Calculated properties

HSE gives Fe on Si's site in 3C-SiC in F-43m (3C polytype, charge +1, spin 1/2, about D2d symmetry, nucleus: Si with 4 C at 1.88 to 1.91 Å, 3.1 Å from the atom with the most spin, mean of 8 alike) (remark: the ground state is unsure; may be spin-contaminated) an atomic spin population (Voronoi partitioning) of 0.002 electrons, an atomic s spin population ρ$_s$ (PAW sphere) of 0.001 electrons, an integrated p spin density inside the atomic PAW sphere of 0.002 electrons and a N$_d$↑ − N$_d$↓ in the atom's PAW sphere of -0.002 electrons.

HSE gives a nearest-neighbor F$_{O}$–Si$_{Hf}$ pair in monoclinic HfO$_2$ in #14 (charge 0, spin 1/2, on the O site with 3 Hf at a mean 2.08 Å, about C1 symmetry, nucleus: Si with 3 O at 1.68 to 1.72 Å, part of the defect and with the most spin) an atomic spin population (Voronoi partitioning) of 0.598 electrons, an atomic s spin population ρ$_s$ (PAW sphere) of 0.201 electrons, an integrated p spin density inside the atomic PAW sphere of 0.166 electrons and a N$_d$↑ − N$_d$↓ in the atom's PAW sphere of 0.007 electrons.

HSE predicts that a nearest-neighbor Al$_{Zr}$–W$_{Hf}$ pair in HfO$_4$Zr in #7 (polar orthorhombic phase, Hf and Zr in alternate (001) planes, charge -3, spin 1, about C1 symmetry, nucleus: Zr with 7 O at 2.06 to 2.45 Å and 1 W at 2.77 Å, 2.77 Å from the atom with the most spin) has an atomic spin population (Voronoi partitioning) of -0.093 electrons, an atomic s spin population ρ$_s$ (PAW sphere) of -0.012 electrons, an integrated p spin density inside the atomic PAW sphere of -0.001 electrons, a N$_d$↑ − N$_d$↓ in the atom's PAW sphere of -0.070 electrons and a f component of the site's PAW-sphere spin magnetisation of 0.001 electrons.